Simulation summary

When triclinic Mo3ZnS4 (#1) is calculated with HSE06, the computed band gap is 1.64 eV.
We ran r2SCANh on tetragonal ordered LiMg0.5Zn0.5P (#115) and found that its net moment is 0.00 μB per atom.
When orthorhombic perovskite yttrium orthoscandate is calculated with r2SCANh, the net moment is 0.00 μB per atom.
When Rb2TiO3 (Cmce) is calculated with an optimally tuned hybrid with spin-orbit coupling, the computed band gap is 6.86 eV.
When ThRhH6 (P-6) is calculated with r²SCAN, the volume is 8.4 Å³ per atom.
We ran PBE on hexagonal Li6B5C7 (#189) and found that its volume is 7.5 Å³ per atom.
When trigonal Y3C2Cl (#164) is calculated with r²SCAN, the volume is 18.8 Å³ per atom.
We ran r²SCAN on KBaFe4As4 (Cmmm) and found that its volume is 21.4 Å³ per atom.